Simulation summary

1. orthorhombic Th₂Ir₅B₄ (010) surface [Fmmm, #69]: r2SCAN meta-GGA adsorption energy of whole N2 in r2SCAN -1.50 eV
2. orthorhombic TmAuAl₂ [Cmcm, #63]: r2SCAN meta-GGA formation energy -0.7 eV/atom
3. cubic Hg₃ZnS₄ (100) surface [P4̄3m, #215]: r²SCAN+rVV10 ionization energy 5.8 eV
4. triclinic Zn₁₆Si₈O₃₁Se [P1, #1]: r²SCANh volume 12 Å³/atom
5. orthorhombic zinc fluoride [Pbcn, #60]: r²SCAN+rVV10 net magnetic moment 0.0 μB/atom
6. Y3O4Br [Cmcm], (001) surface: r2SCAN meta-GGA (remark: may be polar) surface energy 1.2 J/m2
7. rhombohedral Sb₃Te₂ [R3̄m, #166]: r²SCAN+rVV10 volume 31 Å³/atom
8. monoclinic cobalt dioxide (101̄) surface [C2/m, #12], on: anion, u: Co 1: r²SCAN+U with 1 eV on Co adsorption energy of H on an anion -2.44 eV
9. defect chalcopyrite zinc aluminum telluride: HSE06 hybrid DFT theoretical band gap 2.5 eV
10. RbFeTi3O8 [Cm]: r²SCAN+U density 4.41 g/cm³, energy above competing phases 14 meV/atom
11. orthorhombic SiAsS [Pnna, #52]: optB86b-vdW formation energy -0.4 eV/atom
12. triclinic PtCuGe₂₄Si₃₂P₆ [P1, #1]: r2SCAN meta-GGA volume 21 Å³/atom